cubic diamond (carbon), Zr_C center, charge +1, spin 1/2, about Cs symmetry, nucleus: Zr with 12 C at 1.90 to 2.65 Å, part of the defect, 1.9 Å from the atom with the most spin | HSE06 hybrid DFT | f component of the site's PAW-sphere spin magnetisation 0.004 electrons